Sc8As4PS3 (space group R-3m)
functional: DFT-r2SCAN
ħΩ_p: 4.4 eV
square root of the mean-square Fermi velocity: 0.69 ×10⁶ m/s
density of states at the Fermi level for both spins: 0.30 per eV per atom
EPC constant λ: 0.25
electron–phonon transport coupling constant λtr: 0.31
energy below which phonons contribute 50% of the transport coupling constant λtr: 27 meV

Ta5As4 (space group I4/m, tetragonal)
functional: DFT-r2SCAN
plasma frequency along the a axis: 2.2 eV
plasma energy along the c axis: 3.3 eV

Fe8Ir (space group I4/mmm, tetragonal)
functional: DFT-PBEsol
ħω_p (majority spin): 4.4 eV
N(EF) for majority spin: 0.63 per eV per atom
e–ph coupling parameter λ_maj of majority-spin electrons: 0.27
majority-spin transport electron-phonon coupling constant: 0.30
plasma frequency of the minority-spin carriers: 3.2 eV
minority-spin DOS at EF: 0.29 per eV per atom

L12 TaRh3
functional: DFT-r2SCAN
ħΩ_p: 5.6 eV
square root of the mean-square Fermi velocity: 0.62 ×10⁶ m/s
logarithmic average phonon frequency ω_log: 21 meV
root-mean-square phonon energy ħω_2 weighted by electron–phonon coupling: 22 meV
λ⟨(ħω)²⟩: 110 meV²
phonon energy ħω where cumulative λ(ω) reaches λ/2: 22 meV

LaRh2Ga2 (space group P4/nmm, tetragonal)
functional: DFT-r2SCAN
ħΩ_p: 3.8 eV
square root of the mean-square Fermi velocity: 0.48 ×10⁶ m/s
logarithmic average phonon frequency ω_log: 6.6 meV
root-mean-square phonon energy ħω_2 weighted by electron–phonon coupling: 10 meV
λ⟨(ħω)²⟩: 89 meV²
phonon energy ħω where cumulative λ(ω) reaches λ/2: 5.4 meV

Laves phase Mg2Cu3Si
functional: DFT-r2SCAN
ħΩ_p: 5.4 eV
square root of the mean-square Fermi velocity: 0.87 ×10⁶ m/s
logarithmic average phonon frequency ω_log: 24 meV
root-mean-square phonon energy ħω_2 weighted by electron–phonon coupling: 27 meV
λ⟨(ħω)²⟩: 150 meV²
phonon energy ħω where cumulative λ(ω) reaches λ/2: 26 meV

C15 CaPd2 (space group Fd-3m)
functional: DFT-r2SCAN
ħΩ_p: 3.8 eV
square root of the mean-square Fermi velocity: 0.41 ×10⁶ m/s
logarithmic average phonon frequency ω_log: 11 meV
root-mean-square phonon energy ħω_2 weighted by electron–phonon coupling: 13 meV
λ⟨(ħω)²⟩: 40 meV²
phonon energy ħω where cumulative λ(ω) reaches λ/2: 10 meV

BaSrPd2In4 (space group Amm2, orthorhombic)
functional: DFT-r2SCAN
ħΩ_p: 3.9 eV
square root of the mean-square Fermi velocity: 0.63 ×10⁶ m/s
logarithmic average phonon frequency ω_log: 8.7 meV
root-mean-square phonon energy ħω_2 weighted by electron–phonon coupling: 10 meV
λ⟨(ħω)²⟩: 38 meV²
phonon energy ħω where cumulative λ(ω) reaches λ/2: 9.2 meV

CsCl-type RhBe
functional: DFT-r2SCAN
ħΩ_p: 8.8 eV
square root of the mean-square Fermi velocity: 0.71 ×10⁶ m/s
density of states at the Fermi level for both spins: 0.63 per eV per atom
EPC constant λ: 0.36
electron–phonon transport coupling constant λtr: 0.47
energy below which phonons contribute 50% of the transport coupling constant λtr: 21 meV

Ti3B4 (space group Immm, orthorhombic)
functional: DFT-r2SCAN
plasma frequency along the a axis: 5.2 eV
ωp (E ∥ b): 3.5 eV
plasma energy along the c axis: 3.2 eV

Hf5ZnSb3 (space group P6_3/mcm, hexagonal)
functional: DFT-r2SCAN
ħΩ_p: 2.7 eV
square root of the mean-square Fermi velocity: 0.38 ×10⁶ m/s
logarithmic average phonon frequency ω_log: 12 meV
root-mean-square phonon energy ħω_2 weighted by electron–phonon coupling: 14 meV
λ⟨(ħω)²⟩: 66 meV²
phonon energy ħω where cumulative λ(ω) reaches λ/2: 12 meV

Hf2TiN (space group Immm, orthorhombic)
functional: DFT-r2SCAN
ħΩ_p: 3.7 eV
square root of the mean-square Fermi velocity: 0.43 ×10⁶ m/s
logarithmic average phonon frequency ω_log: 19 meV
root-mean-square phonon energy ħω_2 weighted by electron–phonon coupling: 29 meV
λ⟨(ħω)²⟩: 270 meV²
phonon energy ħω where cumulative λ(ω) reaches λ/2: 16 meV

CaLaPt2 (space group Amm2, orthorhombic)
functional: DFT-r2SCAN
ħΩ_p: 4.0 eV
square root of the mean-square Fermi velocity: 0.55 ×10⁶ m/s
logarithmic average phonon frequency ω_log: 9.6 meV
root-mean-square phonon energy ħω_2 weighted by electron–phonon coupling: 12 meV
λ⟨(ħω)²⟩: 37 meV²
phonon energy ħω where cumulative λ(ω) reaches λ/2: 9.7 meV

SrCoB (space group P4/nmm, tetragonal)
functional: DFT-r2SCAN
plasma frequency along the a axis: 2.1 eV
plasma energy along the c axis: 1.4 eV

ZrZn (space group Pm-3m, cubic)
functional: DFT-r2SCAN
ħΩ_p: 1.9 eV
square root of the mean-square Fermi velocity: 0.42 ×10⁶ m/s
logarithmic average phonon frequency ω_log: 12 meV
root-mean-square phonon energy ħω_2 weighted by electron–phonon coupling: 15 meV
λ⟨(ħω)²⟩: 19 meV²
phonon energy ħω where cumulative λ(ω) reaches λ/2: 13 meV

ThCoGa (space group P-62m, hexagonal)
functional: DFT-r2SCAN
ħΩ_p: 3.2 eV
square root of the mean-square Fermi velocity: 0.33 ×10⁶ m/s
density of states at the Fermi level for both spins: 0.65 per eV per atom
EPC constant λ: 0.48
electron–phonon transport coupling constant λtr: 0.49
energy below which phonons contribute 50% of the transport coupling constant λtr: 13 meV

Pt3Sn4 (space group R-3m, rhombohedral)
functional: DFT-r2SCAN
plasma frequency along the a axis: 6.7 eV
plasma energy along the c axis: 4.6 eV

eta′-Cu6Sn5
functional: DFT-PBEsol
ħΩ_p: 5.9 eV
square root of the mean-square Fermi velocity: 0.84 ×10⁶ m/s
logarithmic average phonon frequency ω_log: 11 meV
root-mean-square phonon energy ħω_2 weighted by electron–phonon coupling: 14 meV
λ⟨(ħω)²⟩: 59 meV²
phonon energy ħω where cumulative λ(ω) reaches λ/2: 12 meV

ZrMoP (space group P-62m, hexagonal)
functional: DFT-r2SCAN
plasma frequency along the a axis: 2.0 eV
plasma energy along the c axis: 3.0 eV

Sc8CN3 (space group R-3m, rhombohedral)
functional: DFT-r2SCAN
ħΩ_p: 3.3 eV
square root of the mean-square Fermi velocity: 0.35 ×10⁶ m/s
density of states at the Fermi level for both spins: 0.57 per eV per atom
EPC constant λ: 0.27
electron–phonon transport coupling constant λtr: 0.29
energy below which phonons contribute 50% of the transport coupling constant λtr: 34 meV

Ca2IrPdZn (space group Imm2, orthorhombic)
functional: PBEsol+SOC
plasma frequency along the a axis: 4.2 eV
ωp (E ∥ b): 3.4 eV
plasma energy along the c axis: 4.3 eV

C15 LaNi2
functional: DFT-r2SCAN
ħΩ_p: 3.7 eV
square root of the mean-square Fermi velocity: 0.43 ×10⁶ m/s
density of states at the Fermi level for both spins: 0.46 per eV per atom
EPC constant λ: 0.36
electron–phonon transport coupling constant λtr: 0.39
energy below which phonons contribute 50% of the transport coupling constant λtr: 8.6 meV

Zr2Zn3Ga3 (space group Pmmm, orthorhombic)
functional: DFT-r2SCAN
ħΩ_p: 5.4 eV
square root of the mean-square Fermi velocity: 0.86 ×10⁶ m/s
logarithmic average phonon frequency ω_log: 18 meV
root-mean-square phonon energy ħω_2 weighted by electron–phonon coupling: 20 meV
λ⟨(ħω)²⟩: 91 meV²
phonon energy ħω where cumulative λ(ω) reaches λ/2: 18 meV

epsilon-TaN (space group P-62m, hexagonal)
functional: DFT-r2SCAN
ħΩ_p: 3.2 eV
square root of the mean-square Fermi velocity: 0.75 ×10⁶ m/s
density of states at the Fermi level for both spins: 0.08 per eV per atom
EPC constant λ: 0.12
electron–phonon transport coupling constant λtr: 0.13
energy below which phonons contribute 50% of the transport coupling constant λtr: 23 meV

Pt2SnSi2 (space group P63/mmc)
functional: DFT-r2SCAN
plasma frequency along the a axis: 6.7 eV
plasma energy along the c axis: 4.7 eV

B2 W0.5Mo0.5 (space group Pm-3m, cubic)
functional: PBEsol+SOC
ħΩ_p: 7.2 eV
square root of the mean-square Fermi velocity: 0.77 ×10⁶ m/s
logarithmic average phonon frequency ω_log: 21 meV
root-mean-square phonon energy ħω_2 weighted by electron–phonon coupling: 23 meV
λ⟨(ħω)²⟩: 180 meV²
phonon energy ħω where cumulative λ(ω) reaches λ/2: 23 meV

SrAg2Si2 (space group I4/mmm, tetragonal)
functional: DFT-r2SCAN
ħΩ_p: 5.4 eV
square root of the mean-square Fermi velocity: 0.90 ×10⁶ m/s
density of states at the Fermi level for both spins: 0.28 per eV per atom
EPC constant λ: 0.26
electron–phonon transport coupling constant λtr: 0.26
energy below which phonons contribute 50% of the transport coupling constant λtr: 16 meV

BiNiSe (space group P2_13, cubic)
functional: DFT-r2SCAN
ħΩ_p: 2.7 eV
square root of the mean-square Fermi velocity: 0.31 ×10⁶ m/s
logarithmic average phonon frequency ω_log: 14 meV
root-mean-square phonon energy ħω_2 weighted by electron–phonon coupling: 17 meV
λ⟨(ħω)²⟩: 84 meV²
phonon energy ħω where cumulative λ(ω) reaches λ/2: 15 meV

Ho2RhSi3 (space group P6_3/mmc, hexagonal)
functional: DFT-r2SCAN
ħΩ_p: 2.9 eV
square root of the mean-square Fermi velocity: 0.50 ×10⁶ m/s
density of states at the Fermi level for both spins: 0.23 per eV per atom
EPC constant λ: 0.25
electron–phonon transport coupling constant λtr: 0.25
energy below which phonons contribute 50% of the transport coupling constant λtr: 19 meV

ErNiIn (space group P-62m)
functional: DFT-r2SCAN
ħΩ_p: 3.8 eV
square root of the mean-square Fermi velocity: 0.37 ×10⁶ m/s
logarithmic average phonon frequency ω_log: 11 meV
root-mean-square phonon energy ħω_2 weighted by electron–phonon coupling: 13 meV
λ⟨(ħω)²⟩: 95 meV²
phonon energy ħω where cumulative λ(ω) reaches λ/2: 11 meV

VW2Mo (space group F-43m, cubic)
functional: DFT-r2SCAN
ħΩ_p: 7.1 eV
square root of the mean-square Fermi velocity: 0.84 ×10⁶ m/s
density of states at the Fermi level for both spins: 0.42 per eV per atom
EPC constant λ: 0.20
electron–phonon transport coupling constant λtr: 0.21
energy below which phonons contribute 50% of the transport coupling constant λtr: 27 meV

NdIrSi3 (space group I4mm, tetragonal)
functional: DFT-r2SCAN
ħΩ_p: 4.1 eV
square root of the mean-square Fermi velocity: 0.64 ×10⁶ m/s
density of states at the Fermi level for both spins: 0.27 per eV per atom
EPC constant λ: 0.44
electron–phonon transport coupling constant λtr: 0.43
energy below which phonons contribute 50% of the transport coupling constant λtr: 18 meV